Crystal; System; Method; Bader charge of Te in the top atomic layer [e]; net Bader charge on the Te atom in the second atomic layer [e]; Bader charge of Te in the second subsurface layer [e]; q(Te), Bader, 4th atomic layer [e]; net atomic charge of Te from Bader analysis, sixth layer [e]
clean GaSb(110); neutral Te atom on Sb's site, 1.58 nm² cell; r²SCAN+rVV10; -0.53; -0.54; -0.55; -0.54; -0.54